Simulation summary

With RPBE, we obtain for Co2Pd2GeSi3 (Pm, monoclinic) (on the lattice of Co2Ni2GeSi3) a density of electronic states g(E) within roughly 0.2 eV on either side of the Fermi level of 0.292 states/eV per atom.